With r²SCAN, we obtain for Cu<sub>2</sub>MgPt (space group I-4m2) a plasma frequency ω<sub>p</sub> of 6.85 eV, a root-mean-square Fermi velocity of 9.96 ×10⁵ m/s, an interconnect figure of merit ρλ of 10.6 ×10⁻¹⁶ Ω m², a smallest principal plasma frequency of 6.22 eV, a highest plasma frequency ω<sub>p</sub> in any direction of 7.96 eV and a best-axis ρλ of 7.75 ×10⁻¹⁶ Ω m².
Calculations on Al<sub>2</sub>Ca<sub>8</sub>In (space group Immm) with r²SCAN yield an average volume per atom of 32.0 A^3/atom.
Calculations on BBaGeIr<sub>2</sub> (space group I4mm) with r²SCAN yield a size of the Ge NMR quadrupolar coupling C<sub>Q</sub> of 27.8 MHz, a highest Ge NQR frequency of 4.63 MHz, a B-site V<sub>zz</sub> of 1.93 ×10²¹ V/m², an asymmetry parameter of the electric field gradient at B of 0.00, a size of the B NMR quadrupolar coupling C<sub>Q</sub> of 1.90 MHz and a highest B NQR frequency of 0.948 MHz.
Calculations on K3CaPu2O6 (space group C2/m) with r²SCAN yield an energy above the ground-state hull of 0.0 meV per atom, a cohesive energy of 5.09 eV/atom, a calculated density of 6.15 g cm⁻³ and a ΔH<sub>f</sub> (incl. SOC) of -2.751 eV/atom.
With r²SCAN, we obtain for Sc7In3 (space group Immm) an average Bader volume of Sc of 15.8 Å3 and an average Bader volume of In of 39.7 Å3.
With r²SCAN, we obtain for CP<sub>3</sub>Sc<sub>8</sub>Se<sub>4</sub> (space group R-3m) a lightness (L*) of 64, a CIELAB a* of -2, a CIE 1976 b* coordinate of -2 and a C*<sub>ab</sub> of 3.
With r2SCAN+rVV10, we obtain for Sn4TeSe3 (space group Pm) a reflectance (λ = 450 nm) of 62 %, a reflectance (λ = 550 nm) of 65 %, a reflectance (λ = 633 nm) of 64 % and a reflectance (λ = 650 nm) of 63 %.
Calculations on CsF<sub>6</sub>MgTi (space group Imma) with r2SCAN+U yield a shortest Mg–F distance of 1.94 angstrom, a shortest Ti–F distance of 1.95 angstrom and a shortest Cs–F distance of 3.09 angstrom.
Calculations on Sc6PdTe2 (space group P-62m) with r²SCAN yield a reflectance (λ = 450 nm) of 41 %, a reflectance (λ = 550 nm) of 44 %, a reflectance (λ = 633 nm) of 53 % and a reflectance (λ = 650 nm) of 53 %.
Calculations on AuPtZn<sub>6</sub> (space group C2/m) with r²SCAN yield a mean atoms-in-molecules (AIM) charge on Pt of -0.97 e, a mean atoms-in-molecules (AIM) charge on Au of -0.72 e and a mean atoms-in-molecules (AIM) charge on Zn of 0.28 e.
With r2SCAN+rVV10, we obtain for FrSc<sub>5</sub>Se<sub>8</sub> (space group C2/m) a number of 3d electrons per scandium atom in filled states of 1.6, a number of 4p electrons per selenium atom in filled states of 4.8 and a mean energy of the filled selenium 4p states measured from the valence band edge of -2.17 eV.
With r²SCAN, we obtain for Ti2Pd6Cu (space group Fmmm) an average imaginary part of the interband relative permittivity (800–2500 nm) of 42.
With r²SCAN, we obtain for Cs<sub>3</sub>O<sub>5</sub>Os (space group Cmcm) an average electron effective mass of 3.80 m0.
With r2SCAN shifted to the HSE06 gap, we obtain for AuBi<sub>5</sub>Na<sub>2</sub>O<sub>11</sub> (space group P4/mbm) a calculated onset energy in excess of the band gap E<sub>g</sub> of 1.27 eV, an E<sub>onset</sub> (direct absorption, α = 10/μm) of 3.67 eV, an absorption coefficient at 589 nm from direct transitions of 0.00 per μm and an ideal solar cell efficiency for a 0.5 μm thick absorber with direct absorption only of 2.8 %.
With r²SCAN, we obtain for SrRu4P3 (space group P4/mmm) a lightness (L*) of 72, a CIELAB a* of 5, a CIE 1976 b* coordinate of -1 and a C*<sub>ab</sub> of 5.
Calculations on Ba<sub>2</sub>Se<sub>6</sub>Tl<sub>2</sub>U (space group C2/m) with r2SCAN+rVV10 yield a Tl-site V<sub>zz</sub> of -4.42 ×10²¹ V/m², an asymmetry parameter of the electric field gradient at Tl of 0.92, a Ba-site V<sub>zz</sub> of 6.00 ×10²¹ V/m², an asymmetry parameter of the electric field gradient at Ba of 0.24, a size of the Ba NMR quadrupolar coupling C<sub>Q</sub> of 34.3 MHz and a highest Ba NQR frequency of 17.3 MHz.
With r²SCAN, we obtain for CaPd<sub>7</sub>Sb<sub>2</sub> (space group I4/mmm) a C<sub>11</sub> of 137 GPa, a C<sub>12</sub> of 110 GPa, a C<sub>13</sub> of 112 GPa, a C<sub>33</sub> of 153 GPa, a C<sub>44</sub> of 52.7 GPa and a C<sub>66</sub> of 43.0 GPa.
Calculations on As<sub>3</sub>CuLa<sub>2</sub>Pd<sub>4</sub> (space group P-4m2) with r²SCAN yield a shortest Pd–As distance of 2.46 angstrom, a shortest Pd–Cu distance of 2.48 angstrom and a shortest La–As distance of 3.29 angstrom.
Calculations on Ba2SrWO6 (space group R-3) with r²SCAN yield a density-of-states mass of conduction electrons of 2.1 m0, a N<sub>c</sub> at room temperature of 7.6e+19 per cm³, an energy separation to the next conduction band of 0.78 eV, an effective mass (holes) of 4.8 m0, a hole DOS effective mass of 18 m0 and a VB effective density of states at room temperature of 1.9e+21 per cm³.
With r2SCAN+rVV10, we obtain for AgBr<sub>5</sub>K<sub>6</sub> (space group C2/m) an average electron effective mass of 1.30 m0.
Calculations on NaCl-type BiSm with r2SCAN+rVV10 yield a number of 5d electrons per samarium atom in filled states of 2.0, a number of 6s electrons per bismuth atom in filled states of 1.6, an occupied Bi 6s band center relative to the Fermi level of -10.68 eV, a number of 6p electrons per bismuth atom in filled states of 3.8 and an occupied Bi 6p band center relative to the Fermi level of -2.15 eV.
With r²SCAN, we obtain for MoV<sub>12</sub>W<sub>3</sub> (space group P4/mmm) a DOS at E<sub>F</sub> with SOC of 1.19 per eV per atom.
Calculations on Ca<sub>4</sub>F<sub>10</sub>Mn (space group R-3m) with r2SCAN+U yield a bulk modulus of 94 GPa.
With r²SCAN, we obtain for Ta4Nb3W (space group Pmna) an interband contribution to ε<sub>2</sub> at 0.5 eV of 42, an interband contribution to ε<sub>2</sub> at 0.75 eV of 13, an interband contribution to ε<sub>2</sub> at 1 eV of 8.1, an interband contribution to ε<sub>2</sub> at 1.25 eV of 8.0, an interband contribution to ε<sub>2</sub> at 1.5 eV of 9.8 and an interband contribution to ε<sub>2</sub> at 2 eV of 13.
With r2SCAN+rVV10, we obtain for Cl<sub>18</sub>N<sub>4</sub>P<sub>6</sub> (space group P2<sub>1</sub>/m) a shortest P–N distance of 1.53 angstrom and a shortest P–Cl distance of 1.98 angstrom.
With r²SCAN, we obtain for Mo<sub>6</sub>V (space group R-3m) a reflectance (λ = 450 nm) of 58 %, a reflectance (λ = 550 nm) of 59 %, a reflectance (λ = 633 nm) of 61 % and a reflectance (λ = 650 nm) of 61 %.
With r2SCAN+rVV10, we obtain for CrPt<sub>2</sub>Se<sub>6</sub> (space group C2/m) a Cr-site V<sub>zz</sub> of 1.02 ×10²¹ V/m², an asymmetry parameter of the electric field gradient at Cr of 0.98, a size of the Cr NMR quadrupolar coupling C<sub>Q</sub> of 3.71 MHz and a highest Cr NQR frequency of 2.13 MHz.
Calculations on Al<sub>2</sub>CaIrRh (space group P4/nmm) with r²SCAN yield a partial DOS of Ca 3d states at E<sub>F</sub> per eV and Ca atom of 0.17, a partial DOS of Rh 4d states at E<sub>F</sub> per eV and Rh atom of 0.28, a partial DOS of Ir 5d states at E<sub>F</sub> per eV and Ir atom of 0.34 and a partial DOS of Al 3p states at E<sub>F</sub> per eV and Al atom of 0.32.
With r²SCAN, we obtain for AcMgO<sub>6</sub>Os (space group P312) an O-site V<sub>zz</sub> of -5.04 ×10²¹ V/m², an asymmetry parameter of the electric field gradient at O of 0.86, a size of the O NMR quadrupolar coupling C<sub>Q</sub> of 3.12 MHz and a highest O NQR frequency of 0.844 MHz.
Calculations on S<sub>5</sub>SbSc<sub>6</sub> (space group C2/m) with r²SCAN yield a mean atoms-in-molecules (AIM) charge on Sc of 1.62 e, a mean atoms-in-molecules (AIM) charge on Sb of -1.60 e and a mean atoms-in-molecules (AIM) charge on S of -1.62 e.
With r²SCAN, we obtain for Mo<sub>6</sub>W (space group I4/mmm) a plasma frequency ω<sub>p</sub> of 7.80 eV, a root-mean-square Fermi velocity of 8.39 ×10⁵ m/s and an interconnect figure of merit ρλ of 7.27 ×10⁻¹⁶ Ω m².
With r2SCAN+rVV10, we obtain for C<sub>14</sub>H<sub>14</sub>Fe<sub>2</sub>O<sub>8</sub>Se (space group P-1) a number of 3d electrons per iron atom in filled states of 6.9, a mean energy of the filled iron 3d states measured from the valence band edge of -1.78 eV, a number of 1s electrons per hydrogen atom in filled states of 0.6, a mean energy of the filled hydrogen 1s states measured from the valence band edge of -5.16 eV, a number of 2p electrons per carbon atom in filled states of 2.5 and a mean energy of the filled carbon 2p states measured from the valence band edge of -5.37 eV.